Computed values

* Li2FeF6 [P42/mnm]: HSE frequency of the highest optical mode at Γ calculated with the HSE06 hybrid functional, neglecting LO–TO splitting 725 cm⁻¹, IR intensity of the strongest mode (HSE06) 589 km/mol per formula unit, total IR intensity per unit volume (HSE06) 32.55 km/mol per Å³, HSE06 IR intensity ratio I_max/ΣI 19 %
* Rb2AgScF6 [Fm-3m], gap: HSE06, wavelength: 193, thickness: 500: r2SCAN with independent particles and HSE06's gap polarization anisotropy of the absorption onset 0.00 eV, linear absorption coefficient at a wavelength of 193 nm 7.72 per μm, photovoltaic efficiency limit for an absorber thickness of 500 nm 0.0 %, high-frequency dielectric constant ε_∞ in the independent-particle approximation 2.28, V-number 72.3
* LaTaN3 [P21/c]: r²SCAN density ρ 8.79 g/cm^3, energy relative to competing phases 59 meV/atom, E_coh 6.62 eV/atom
* Ca2NdTaO6 [P21], temperature: 300: r²SCAN largest principal value of the r2SCAN BTE lattice thermal conductivity tensor at 300 K 2.16 W/m·K, isotropic average of the lattice thermal conductivity tensor at 300 K without isotopic disorder (phonon Boltzmann equation, r2SCAN meta-GGA) 2.06 W/m·K, proportion of heat-carrying phonon scattering due to four-phonon interactions in an r2SCAN BTE calculation at 300 K 22.3 %, phonon mean free path at 50% cumulative lattice thermal conductivity at 300 K (BTE, r2SCAN) 24.1 nm, BTE-calculated LTC along the a axis at 300 K using r2SCAN 2.00 W/m·K, b-axis κ_l at T = 300 K obtained by solving the BTE with the r²SCAN functional 2.16 W/m·K
* Ti2Mn4Al3 [P-3m1]: r²SCAN net magnetization 0.00 μB/atom
* Y6Ir2O [P21/c]: r²SCAN density ρ 7.31 g/cm^3, energy relative to competing phases 28 meV/atom, E_coh 5.87 eV/atom, DOS at E_F 0.76 per eV per atom
* Mg2GeSe4 [Pnma]: HSE computed minimum direct band gap 2.55 eV; vs lab value: band gap = 2.02 eV (orthorhombic, single crystal)
* SrBiO2I [Cmcm]: rev-vdW-DF2 net magnetization 0.00 μB/atom